Compound & Space group & Functional & Result \\
\hline
ScZr$_3$ & Imm2, #44 & r²SCAN & average Bader charge of Sc 1.12 e; average Bader charge of Zr -0.37 e \\
Li$_2$SrSiS$_4$ & I-42m, #121 & r²SCAN & average Bader charge of Li 0.89 e; average Bader charge of Sr 1.57 e; average Bader charge of Si 2.72 e; average Bader charge of S -1.52 e \\
Si(SO4)2 & C2/m & r2SCAN+rVV10 & average Bader charge of Si 3.34 e; average Bader charge of S 4.00 e; average Bader charge of O -1.42 e \\
Na$_2$In$_2$Se$_3$S & C2, #5 & r2SCAN+rVV10 & average Bader charge of Na 0.86 e; average Bader charge of In 1.21 e; average Bader charge of Se -1.01 e; average Bader charge of S -1.11 e \\
LiZnF3 & R3c & r²SCAN & average Bader charge of Li 0.92 e; average Bader charge of Zn 1.51 e; average Bader charge of F -0.81 e \\
AlH$_2$P$_3$O$_{10}$·2H$_2$O & P2/c, #13 & r2SCAN+rVV10 & average Bader charge of Al 2.63 e; average Bader charge of H 0.65 e; average Bader charge of P 3.90 e; average Bader charge of O -1.52 e \\
NiRuCuSi & F-43m & r²SCAN & average Bader charge of Ni -0.09 e; average Bader charge of Ru -0.66 e; average Bader charge of Cu 0.17 e; average Bader charge of Si 0.58 e \\
Zr$_3$Ni$_2$RhGa$_3$ & P-62m, #189 & r²SCAN & average Bader charge of Zr 1.58 e; average Bader charge of Ni -1.29 e; average Bader charge of Rh -1.23 e; average Bader charge of Ga -0.31 e \\
Y$_6$Mg$_{23}$S & Fm-3m, #225 & r²SCAN & average Bader charge of Y 1.34 e; average Bader charge of S -1.85 e \\
La$_8$Cu$_2$Au & C2/m, #12 & r²SCAN & average Bader charge of La 0.69 e; average Bader charge of Cu -1.71 e; average Bader charge of Au -2.09 e \\
TaNb$_3$Mo$_4$ & Pmmm, #47 & r²SCAN & average Bader charge of Ta 0.52 e; average Bader charge of Nb 0.58 e; average Bader charge of Mo -0.57 e \\
Mg$_2$Co & I4/mcm, #140 & r²SCAN & average Bader charge of Mg 1.35 e; average Bader charge of Co -2.71 e \\
MgAg4Zn3 & P4/mmm & r²SCAN & average Bader charge of Mg 1.59 e; average Bader charge of Ag -0.56 e; average Bader charge of Zn 0.22 e \\
Ca$_2$Ag$_2$In & P4/mbm, #127 & r²SCAN & average Bader charge of Ca 1.37 e; average Bader charge of Ag -1.04 e; average Bader charge of In -0.66 e \\
Cs$_2$TaNiSe$_4$ & C2/c, #15 & r2SCAN+rVV10 & average Bader charge of Cs 0.81 e; average Bader charge of Ni 0.38 e; average Bader charge of Ta 1.72 e; average Bader charge of Se -0.93 e \\
ScAgAuAl & F-43m, #216 & r²SCAN & average Bader charge of Sc 1.60 e; average Bader charge of Ag -0.85 e; average Bader charge of Au -1.84 e; average Bader charge of Al 1.08 e \\
ScTiAu$_6$ & Pmm2, #25 & r²SCAN & average Bader charge of Sc 1.73 e; average Bader charge of Ti 1.60 e; average Bader charge of Au -0.55 e \\
Na$_3$Cr$_2$PaTe$_6$ & C2/m, #12 & r2SCAN+rVV10 & average Bader charge of Na 0.84 e; average Bader charge of Cr 1.00 e; average Bader charge of Pa 1.90 e; average Bader charge of Te -1.07 e \\
TiV$_4$Fe$_5$ & P4/mmm, #123 & r²SCAN & average Bader charge of Ti 1.21 e; average Bader charge of V 0.80 e; average Bader charge of Fe -0.88 e \\
TiAsO$_4$ & Cm, #8 & r2SCAN+U & average Bader charge of Ti 2.43 e; average Bader charge of As 2.36 e; average Bader charge of O -1.20 e \\
K$_2$MgPuCl$_6$ & P2$_1$/c, #14 & r2SCAN+U & average Bader charge of K 0.87 e; average Bader charge of Mg 1.75 e; average Bader charge of Pu 1.57 e; average Bader charge of Cl -0.84 e \\
CaLaPt$_2$ & Fm-3m, #225 & r²SCAN & average Bader charge of Ca 1.37 e; average Bader charge of La 1.55 e; average Bader charge of Pt -1.46 e \\
Rb2Pb4O7 & P-1 & r²SCAN & average Bader charge of Rb 0.85 e; average Bader charge of Pb 1.64 e; average Bader charge of O -1.18 e \\
La$_2$Rh$_2$Sn & P4/mbm, #127 & r²SCAN & average Bader charge of La 1.37 e; average Bader charge of Rh -1.13 e; average Bader charge of Sn -0.47 e \\